First-principles data

Co9MoTa2 (P4/mmm); r2SCAN meta-GGA; smallest cobalt–cobalt separation d_min: 2.50 angstrom; Mo–Co nearest-neighbor distance: 2.50 angstrom; Ta–Co nearest-neighbor distance: 2.55 angstrom
Au3Ca4In (Pmm2); r2SCAN meta-GGA; Au–In nearest-neighbor distance: 2.89 angstrom; smallest gold–gold separation d_min: 2.90 angstrom; Ca–Au nearest-neighbor distance: 3.04 angstrom
Cl6IrSr (C2/c); r2SCAN+rVV10; Ir–Cl nearest-neighbor distance: 2.30 angstrom; Sr–Cl nearest-neighbor distance: 2.99 angstrom
CrV2O5 (Cc); r2SCAN+U; V–O nearest-neighbor distance: 1.73 angstrom; Cr–O nearest-neighbor distance: 1.93 angstrom
Nb2S2Se4W (R3m); r2SCAN+rVV10; W–S nearest-neighbor distance: 2.45 angstrom; Nb–Se nearest-neighbor distance: 2.58 angstrom
P2SbSr4 (I-42d); r2SCAN+rVV10; Sr–P nearest-neighbor distance: 3.05 angstrom; Sr–Sb nearest-neighbor distance: 3.24 angstrom
C6H2N10O10 (P21/c); r2SCAN+rVV10; C–H nearest-neighbor distance: 1.09 angstrom; O–N nearest-neighbor distance: 1.21 angstrom; smallest nitrogen–nitrogen separation d_min: 1.26 angstrom; C–N nearest-neighbor distance: 1.30 angstrom
F6K2MnZn (Fm-3m); r2SCAN+U; Zn–F nearest-neighbor distance: 2.02 angstrom; Mn–F nearest-neighbor distance: 2.10 angstrom; K–F nearest-neighbor distance: 2.91 angstrom